First-principles data

NaFeO<sub>6</sub>I [P312] | PBEsol | bulk elastic modulus: 61 GPa
WCo<sub>4</sub>NiSi<sub>9</sub> (tungsten cobalt nickel silicide) [R3m], Va<sub>Si</sub><sup>0</sup> defect (site 2 of 9), 45-atom supercell, referenced to the pure elements | AM05 (remark: doubtful: it includes the strain energy of another functional's geometry) | energy of formation: 2.80 eV
MnTeMoO6 [P21212], sheet, 1 layer | r²SCAN (remark: not the ground state) | E<sub>vac</sub> − E<sub>CBM</sub>: 4.77 eV
MnPt<sub>2</sub>Al intermetallic [P4/mmm], (110)-oriented surface, 8.0 Å slab | PBEsol (remark: not the ground state) | work function Φ: 4.75 eV
Ta<sub>2</sub>Pt<sub>9</sub>In intermetallic [P4/mmm] | PBEsol | density of electronic states g(E) within roughly 0.4 eV on either side of the Fermi level: 0.642 states/eV per atom
Ti<sub>3</sub>WRu<sub>2</sub> intermetallic [P4/mmm], (110)-oriented surface, 8.7 Å slab | HSE06 | density of electronic states g(E) within roughly 0.2 eV on either side of the Fermi level: 0.698 states/eV per atom
MoRu<sub>4</sub>Co<sub>3</sub> intermetallic [Cmm2], W<sub>Mo</sub> defect, substitution level 1/4 | PBEsol+DMFT | largest lasting magnetic moment of any d shell in the paramagnetic regime: 0.389 Bohr magnetons | largest equal-time local magnetic moment of any d shell: 1.779 Bohr magnetons
PdFe<sub>4</sub>Pt<sub>2</sub> intermetallic [Cm] | PBEsol | average bond length from Pt to its 12 closest atoms: 2.657 angstrom | average bond length from Fe to its 12 closest atoms: 2.638 angstrom
MoSi (molybdenum silicide) [P4/nmm], B<sub>i</sub><sup>0</sup> defect, 32-atom host supercell | HISS | density of electronic states g(E) within roughly 0.4 eV on either side of the Fermi level: 0.281 states/eV per atom
L12 Pu<sub>3</sub>Ga | LDA (remark: not the ground state) | V/N: 20.7 Å3/atom
MgAgGaSe3 [Cm] | r²SCAN | lattice constant a: 13.77 angstrom | lattice parameter b: 4.077 angstrom | c lattice constant: 6.032 angstrom | β (conventional cell): 115.7 °
beryllium selenide [P4/nmm], Va<sub>Be</sub><sup>0</sup> defect, 64-atom host supercell | TASK (remark: doubtful: the moment doesn't fit the electron count, so bands are partly filled on this k-mesh) | net spin magnetization integrated over the cell: 1.336 Bohr magnetons | highest spin moment of any atom: 0.187 Bohr magnetons
MgLa<sub>2</sub>Co<sub>2</sub> intermetallic [Immm], (010)-oriented surface, 11.4 Å slab | AM05 | work function Φ: 2.64 eV
Mg<sub>3</sub>Si<sub>2</sub> (magnesium silicide) [P4/mbm], Va<sub>Mg</sub><sup>0</sup> defect (4-fold site), 40-site supercell, μ_Si at the Si-rich limit | PBEsol | energy of formation: 1.10 eV
Rb4Zn2PbSn [Amm2] | MACE-MPA-0 (machine-learned potential) | formation enthalpy: -0.11 eV atom⁻¹
InAl4As3Sb2 [Cm], (010) surface, 8.4 Å film | r²SCAN | E<sub>vac</sub> − E<sub>CBM</sub>: 4.03 eV
Ti<sub>8</sub>C<sub>4</sub>O<sub>3</sub> [C2/m] | HSEsol | density of electronic states g(E) within roughly 0.4 eV on either side of the Fermi level: 0.318 states/eV per atom
Cs₃MnH₅ [I4/mcm, tetragonal], barium at the cesium position (8-fold site), substitution level 1/12 | LDA | calculated maximum gap around the Fermi energy: 1.183 eV | calculated energy gap between occupied and unoccupied states: 0.000 eV
Cu<sub>4</sub>TiGeSe<sub>6</sub> [Cm] | MS-B86bl (remark: doubtful: it includes the strain energy of another functional's geometry) | mixing enthalpy with respect to Imm2 Cu<sub>2</sub>GeSe<sub>3</sub> and Imm2 Cu<sub>2</sub>TiSe<sub>3</sub>: 1.118 meV/atom
MnNi<sub>2</sub>Zn intermetallic [I4/mmm], (100)-oriented surface, 5.6 Å slab | HSE06 | highest spin moment of any atom: 4.267 Bohr magnetons
(010)-oriented ordered GaP<sub>0.5</sub>As<sub>0.5</sub> surface [P2<sub>1</sub>/m], 13.7 Å slab | PBEsol | E<sub>vac</sub> − E<sub>CBM</sub>: 4.36 eV
ScFeSi (scandium iron silicide) [I4/mmm], (100)-oriented surface, 9.6 Å slab | PBEsol | surface energy: 2.33 J m⁻²
YSc<sub>2</sub>In<sub>3</sub>N<sub>6</sub> (yttrium scandium indium nitride) [Pmm2], Ge<sub>In</sub> defect (site 1 of 3), substitution level 1/6 | MACE-MPA-0 (machine-learned potential) | energy of substitution: 0.66 eV
Nb<sub>2</sub>W<sub>2</sub>MoC<sub>5</sub> (niobium tungsten molybdenum carbide) [P3m1], Va<sub>W</sub><sup>0</sup> defect (site 1 of 2), 40-atom supercell, referenced to the pure elements | r²SCAN | energy of formation: 5.87 eV
La<sub>2</sub>Rh<sub>4</sub>CuSn<sub>3</sub> intermetallic [P-4m2], Sn<sub>i</sub><sup>0</sup> defect, 30-atom host supercell | r²SCAN+SOC | density of electronic states g(E) within roughly 0.4 eV on either side of the Fermi level: 0.537 states/eV per atom
AgCuIn<sub>2</sub>Te<sub>4</sub> (silver copper indium telluride) [I-42m], (100)-oriented surface, 12.6 Å slab | LDA | ionization potential: 5.06 eV
Mg<sub>3</sub>VO<sub>4</sub> (magnesium vanadium oxide) [Pm-3m], Va<sub>V</sub><sup>0</sup> defect, 32-atom supercell, referenced to the pure elements | PBEsol | energy of formation: -1.19 eV
Sr<sub>2</sub>Zn<sub>3</sub>Al<sub>4</sub>Si (strontium zinc aluminum silicide) [P-4m2], Si<sub>i</sub><sup>0</sup> defect, 30-atom host supercell | WC | density of electronic states g(E) within roughly 0.4 eV on either side of the Fermi level: 0.328 states/eV per atom
LaScPd6 [P4/mmm], neutral La vacancy, 32-atom cell, from the pure elements | PET-OMAD-S (machine-learned potential) | energy of formation: 4.54 eV
FePt<sub>3</sub> intermetallic [P6<sub>3</sub>/mmc], (0001)-oriented surface, 8.9 Å slab | PBEsol | surface energy: 1.88 J m⁻²
A15 V3Au [Pm-3n], Lu substituting for Au, 25% Lu | r²SCAN | lattice constant a: 4.882 angstrom | mean distance between the dopant and its 12 nearest neighbours: 2.774 angstrom | relative change in volume per atom: 2.651 %
HCrO<sub>2</sub> [Cc], H<sub>i</sub><sup>0</sup> defect, 32-atom host supercell | r²SCAN+rVV10 (remark: doubtful: the cell isn't fully relaxed) | net spin magnetization integrated over the cell: 0.413 Bohr magnetons | highest spin moment of any atom: 2.805 Bohr magnetons